crystal & system & theory & remark & nuclear quadrupole coupling constant C_Q of ⁶⁷Zn [MHz] \\
\hline
amorphous InGaZnO4 & Zn atom (bonded to 4 O; 3.51 Å from the defect) at interstitial H (charge -1; as a hydroxyl; nearest metals Ga at 2.4 Å, Zn at 2.6 Å, In at 2.8 Å, Ga at 3.1 Å and Zn at 3.3 Å) & HSE06 on r2SCAN geometries & such values missed their lab check; a learned potential made the glass; metals trap two of the electrons, and in HSE06 such forms are almost never as stable as charge +1; includes a lasting rearrangement of the glass & 32.8 \\